Simulation summary

ωB97M-V//ωB97X-D3(BJ) gives the gas-phase dissociative ionization e⁻ + BCl2(OiPr) → BCl2⁺ + OiPr + 2 e⁻ (remark: not checked against measurements) a thermodynamic threshold energy at 0 K of 13.16 eV.
PBE0-D3(BJ)//ωB97X-D3(BJ) predicts that the gas-phase DEA reaction InCl2(NH2) + e⁻ → InCl(NH2) + Cl⁻ (remark: not checked against measurements) has a thermodynamic threshold energy at 0 K of 0.26 eV.
r²SCAN-D4//ωB97X-D3(BJ) predicts that the process V(SiH3)Cl3(g) + e⁻ → V(SiH3)Cl2(g) + Cl⁺(g) + 2e⁻ (remark: not checked against measurements) has a thermodynamic threshold energy at 0 K of 16.80 eV.
ωB97M-V//ωB97X-D3(BJ) gives the electron-induced heterolytic cleavage LaOBr → LaBr⁺ + O⁻ in the gas phase (remark: not checked against measurements) a thermodynamic threshold energy at 0 K of 11.82 eV.
ωB97M-V//ωB97X-D3(BJ) gives the gas-phase dissociative ionization e⁻ + Sn(hmds) → Sn + hmds⁺ (rearranged) + 2 e⁻ (hmds: bis(trimethylsilyl)amido) (remark: not checked against measurements; an atom's spin-orbit lowering may be too small) a thermodynamic threshold energy at 0 K of 8.78 eV.
PBE0-D3(BJ)//ωB97X-D3(BJ) predicts that O atom elimination from (COF)2 upon gas-phase electron capture to leave the CFCFO⁻ anion (parent molecule: oxalyl fluoride) (remark: not checked against measurements) has a thermodynamic threshold energy at 0 K of 5.32 eV.
ωB97M-V//ωB97X-D3(BJ) predicts that the gas-phase dissociative electron attachment e⁻ + H2NO → HNO⁻ + H (remark: not checked against measurements) has a thermodynamic threshold energy at 0 K of 2.39 eV.
ωB97M-V//ωB97X-D3(BJ) gives the gas-phase ion-pair formation e⁻ + TaCl2(OEt) → TaCl2⁻ + OEt⁺ (rearranged) + e⁻ (remark: not checked against measurements; spin-contaminated; a ground state's spin is unsure) a thermodynamic threshold energy at 0 K of 9.73 eV.
ωB97M-V//ωB97X-D3(BJ) gives the gas-phase dissociative ionization e⁻ + Mo(O)Me → MoO⁺ + CH3 + 2 e⁻ (remark: not checked against measurements; a ground state's spin is unsure) a thermodynamic threshold energy at 0 K of 10.42 eV.
CCSD(T)//ωB97X-D3(BJ) gives the electron-induced heterolytic cleavage VS2 → VS⁺ + S⁻ in the gas phase (remark: not checked against measurements; some of this molecule's thresholds have a large triples correction; spin-contaminated) a thermodynamic threshold energy at 0 K of 9.86 eV.
r²SCAN-D4//ωB97X-D3(BJ) predicts that the gas-phase ion-pair formation e⁻ + ZnMe(NiPr2) → ZnMe⁻ + NiPr2⁺ (rearranged) + e⁻ (remark: not checked against measurements) has a thermodynamic threshold energy at 0 K of 7.45 eV.
B2GP-PLYP-D3(BJ)//ωB97X-D3(BJ) predicts that O atom elimination from CrOF2 upon gas-phase electron capture to leave the CrF2⁻ anion (remark: not checked against measurements; spin-contaminated) has a thermodynamic threshold energy at 0 K of 3.01 eV.
ωB97M-V//ωB97X-D3(BJ) gives the gas-phase dissociative ionization e⁻ + TaMeCl4 → TaMeCl3⁺ + Cl + 2 e⁻ (remark: not checked against measurements) a thermodynamic threshold energy at 0 K of 10.65 eV.
CCSD(T)//ωB97X-D3(BJ) predicts that the gas-phase dissociative ionization e⁻ + acnac → CH3C(O)CHC(CH3)N⁺ (rearranged) + CH3 + 2 e⁻ (parent molecule: the neutral radical of the 4-methylamino-3-penten-2-onato ligand) (remark: not checked against measurements) has a thermodynamic threshold energy at 0 K of 8.90 eV.
PBE0-D3(BJ)//ωB97X-D3(BJ) predicts that the gas-phase ion-pair formation e⁻ + RuBr2(CO) → RuBr2⁻ + CO⁺ + e⁻ (remark: not checked against measurements) has a thermodynamic threshold energy at 0 K of 12.92 eV.
ωB97M-V//ωB97X-D3(BJ) gives the gas-phase dissociative electron attachment e⁻ + SbH2(SiMe3) → SbH2⁻ + SiMe3 (remark: not checked against measurements) a thermodynamic threshold energy at 0 K of 1.33 eV.
r²SCAN-D4//ωB97X-D3(BJ) predicts that the gas-phase ion-pair formation e⁻ + TaMeCl → TaMe⁺ + Cl⁻ + e⁻ (remark: not checked against measurements; a ground state's spin is unsure) has a thermodynamic threshold energy at 0 K of 8.15 eV.
B2GP-PLYP-D3(BJ)//ωB97X-D3(BJ) predicts that the gas-phase DEA reaction BCl2(OH) + e⁻ → BCl(OH) + Cl⁻ (remark: not checked against measurements) has a thermodynamic threshold energy at 0 K of 1.55 eV.
CCSD(T)//ωB97X-D3(BJ) predicts that PF2⁺ formation from gas-phase PF2Br (e⁻ + PF2Br → PF2⁺ + Br + 2e⁻) (remark: not checked against measurements) has a thermodynamic threshold energy at 0 K of 11.75 eV.
PBE0-D3(BJ)//ωB97X-D3(BJ) gives the gas-phase dissociative ionization e⁻ + CHF2OCH3 → CHF2 + OCH3⁺ (rearranged) + 2 e⁻ (parent molecule: difluoromethyl methyl ether) a thermodynamic threshold energy at 0 K of 11.43 eV.
ωB97M-V//ωB97X-D3(BJ) predicts that the gas-phase dissociative ionization e⁻ + MoH2F2 → MoH2F⁺ (rearranged) + F + 2 e⁻ (remark: not checked against measurements; a ground state's spin is unsure) has a thermodynamic threshold energy at 0 K of 13.50 eV.
B2GP-PLYP-D3(BJ)//ωB97X-D3(BJ) predicts that the gas-phase ion-pair formation e⁻ + Mo(allyl)2 → Mo(allyl)⁺ + allyl⁻ + e⁻ (remark: not checked against measurements; a ground state's spin is unsure) has a thermodynamic threshold energy at 0 K of 8.95 eV.
B2GP-PLYP-D3(BJ)//ωB97X-D3(BJ) predicts that O atom elimination from Ni(O)H upon gas-phase electron capture to leave the NiH⁻ anion (remark: not checked against measurements; a ground state's spin is unsure) has a thermodynamic threshold energy at 0 K of 2.74 eV.
ωB97M-V//ωB97X-D3(BJ) predicts that Br–F bond scission on electron attachment to gas-phase BrF giving Br⁻ and neutral F (remark: not checked against measurements) has a thermodynamic threshold energy at 0 K of -0.74 eV.